Simulation summary

## Pt2RhHf in No. 123
r2SCAN results
mean interband ε2 from 800 to 2500 nm: 22

## GaCo5Sc2B2 in No. 127
r2SCAN results
computed band gap: 0.00 eV